Simulation summary

Calculations on Nb(110) on MgTiO3(0001) (ilmenite structure) with r2SCAN+rVV10 with HSE06 band edges yield a barrier height Φ_Bn of 0.49 eV.
With r2SCAN+rVV10, we obtain for Ta2Si(112) with an Au(111) overlayer an interfacial work of separation of 2.96 J m-2, a W_ad (capped at 2γ_metal) of 2.45 J m-2, a Young's contact angle of 0 ° and an interfacial distance of 2.10 Å.
With r2SCAN+rVV10 with HSE06 band edges, we obtain for monoclinic Y2SiO5(20-1) contacted by hexagonal Zr3Al3C5(0001) (remark: this method failed a lab check: a barrier's change between two metals on one substrate) a barrier height Φ_Bn of 1.64 eV and a barrier height Φ_Bp of 4.92 eV.
Calculations on Pt substituting for Ni at the NiSi(212)/Si(001) interface (1.69 x 10^14 cm^-2) with r²SCAN (remark: an idealized interface; this method failed its lab check) yield an n-type Schottky barrier height of 0.58 eV and a p-type Schottky barrier height of 0.20 eV.
With r2SCAN+rVV10, we obtain for P63/mmc Hf2S(0001) on P21/c As2Se3(010) a closest atomic contact across the interface of 2.57 Å and an interfacial dipole shift of -0.64 eV.
With r2SCAN+rVV10, we obtain for the cubic AlAs(110)/trigonal HfS2(0001) interface an interfacial work of separation of 0.21 J m-2, a closest atomic contact across the interface of 3.34 Å and an interfacial dipole shift of -0.13 eV.
Calculations on a CuSc/Al2O3 gate stack with r2SCAN with HSE06 band edges (remark: a learned potential made the glass; doubtful) yield a barrier height Φ_Bp of 4.966 eV.
Calculations on the tetragonal BaTiO3(100)/cubic Ge(100) interface with r2SCAN+rVV10 yield a minimum atom–atom separation across the interface of 1.97 Å and a potential step due to the interface dipole of -0.35 eV.
With r2SCAN with HSE06 band edges, we obtain for TiN/BAs(110) (remark: this method failed a lab check: a barrier's change between two contacts on one III–V crystal; this method failed a lab check: a barrier's change between two nitrides or other such compounds on Si or Ge) a barrier height Φ_Bn of 1.36 eV and a barrier height Φ_Bp of 0.40 eV.
With r2SCAN+rVV10 with HSE06 band edges, we obtain for cubic Rb3AuO(100) on an orthorhombic Rb2Se3(010) substrate a VBO (Rb3AuO relative to Rb2Se3) of 0.80 eV and a CBO (Rb3AuO relative to Rb2Se3) of 0.23 eV.
With HSE06 with spin–orbit coupling, we obtain for the junction between Ge0.9375Si0.0625 and Cd0.625Zn0.375S on Ge(110) (remark: this method failed a lab check: barrier for electrons) a CBO (Cd0.625Zn0.375S relative to Ge0.9375Si0.0625) of -0.254 eV.
Calculations on monolayer BiOCl contacted by TiN(110) with r2SCAN+rVV10 with HSE06 band edges (remark: the sheet didn't stay whole; this method failed a lab check: a barrier's change between two contacts, against spectra) yield a barrier height Φ_Bp of 3.594 eV.
Calculations on P-4m2 CdZnTe2(100) [zincblende (110)] on Fddd Sc2S3(001) with r2SCAN+rVV10 with HSE06 band edges yield a VBO (CdZnTe2 relative to Sc2S3) of 0.84 eV and a CBO (CdZnTe2 relative to Sc2S3) of 0.44 eV.
Calculations on the orthorhombic TiSi(001)/cubic CdSe(110) interface with r2SCAN+rVV10 yield a closest atomic contact across the interface of 2.45 Å and an interfacial dipole shift of -0.63 eV.
Calculations on Fm-3m Pt(111) on Immm CsS(010) with r2SCAN+rVV10 (remark: this method failed a lab check: work of separation) yield an interfacial work of separation of 1.36 J m-2.
With r2SCAN+rVV10, we obtain for the cubic Sc3InN(110)/orthorhombic LaYO3(001) interface a closest atomic contact across the interface of 2.03 Å.
With r2SCAN+rVV10, we obtain for the cubic Al(100)/cubic TiPtGe(100) interface (remark: this method failed a lab check: work of separation) an interfacial work of separation of 2.74 J m-2.
With r2SCAN+rVV10, we obtain for LaB6(111) with a Pb(001) overlayer an interfacial work of separation of 0.72 J m-2, a W_ad (capped at 2γ_metal) of 0.72 J m-2, a Young's contact angle of 57 ° and an interfacial distance of 2.50 Å.
With HSE06, we obtain for substitutional N on the C site at the 4H-SiC(0001)/SiO2 interface (1.74 x 10^14 cm^-2) (remark: a nearly equal site gives another shift; a lone dopant may differ; an idealized interface; this method failed its lab check) a substitutional site energy on the C site in the interior of 4H-SiC, relative to the main interface site of 0.10 eV and an energy change on moving the impurity from the main interface site to a substitutional C site in the second atomic plane of 4H-SiC of 0.00 eV.
With r2SCAN with HSE06 band edges, we obtain for PdIn/ZnO(10-10) (remark: this method failed its lab check) a barrier height Φ_Bn of 0.06 eV and a barrier height Φ_Bp of 2.44 eV.
With r2SCAN+rVV10, we obtain for the hexagonal V2GaC(0001)/tetragonal ZrO2(001) interface (remark: this method failed a lab check: work of separation) an interfacial work of separation of 2.58 J m-2.
With HSE06 with spin–orbit coupling, we obtain for the junction between ZnSe and Zn0.6875Mg0.3125S0.4375Te0.5625 on ZnSe(001) a CBO (Zn0.6875Mg0.3125S0.4375Te0.5625 relative to ZnSe) of 0.422 eV, a VBO (ZnSe relative to Zn0.6875Mg0.3125S0.4375Te0.5625) of -0.679 eV, a calculated band gap of ZnSe of 2.323 eV and a calculated band gap of Zn0.6875Mg0.3125S0.4375Te0.5625 of 2.067 eV.
With r2SCAN with HSE06 band edges, we obtain for NiSi2 on F-terminated diamond(111) (remark: this method failed its lab check) a barrier height Φ_Bn of 1.26 eV and a barrier height Φ_Bp of 4.04 eV.
Calculations on MoB/GaAs(110) with r²SCAN yield an interface energy per unit area of 1.87 J m-2.